Simulation summary

Ti2InC in R3m
functional: vdW-DF2
formation energy from the elements: -0.58 eV atom⁻¹

MnCo2Sn in Fm-3m
functional: HSE12s
remark: doubtful
lowest q = 0 optical phonon frequency ν_opt (minus sign if imaginary): 156.3 cm-1

Ac1 Li2 Na1 P2 in P-3m1
functional: PBEsol
formation energy from the elements: -0.91 eV atom⁻¹

Mg1 Sb2 Si1 in Pna21
functional: r2SCANh
computed smallest direct gap: 1.709 eV